Calculated properties

layered hexagonal AlN alloyed with Lu (33.3% of the cation sublattice), flat layers imposed, in-plane cell vectors of the wurtzite phase's (0001) plane scaled by -1% biaxial strain, one special quasi-random Al32Lu16N48 cell; r²SCAN+rVV10; effective coordination number of Al: 3.3; mean bond length of Al: 1.830 Å; effective coordination number of Lu: 4.2; mean bond length of Lu: 2.119 Å; effective coordination number of N: 3.0; mean bond length of N: 1.877 Å
Ga2S3 monolayer in the α-In2Se3 structural family, at -2% biaxial strain, in a form that is polar, but stacked as AbBaC, on the polar form's lattice; DFT (LDA) (remark: not checked against measurements); energy relative to the polar form: 12.40 meV per 5-atom cell